DFT results

transition-state theory on HSE06-D3(BJ)//r2SCAN+rVV10 gives the reaction O-H* + Ru(EtCp)2 → O-Ru(EtCp)* + EtCpH (Ru(EtCp)2 = bis(ethylcyclopentadienyl)ruthenium) at a full inhibitor layer of 1,3-diisopropylimidazol-2-ylidene (bound by IiPr + H* → C9H17N2*; 0.7 per nm²) on amorphous SiO2 with 4.1 OH per nm² (1.45 nm² cell, gas at 10 Pa) (remark: not checked against measurements; one patch of a glass that a learned potential made; the slab has a lower form; with estimated vibrations) a log10 of the rate constant of desorption of the gaseous product in s⁻¹ (250 °C) of 2.9.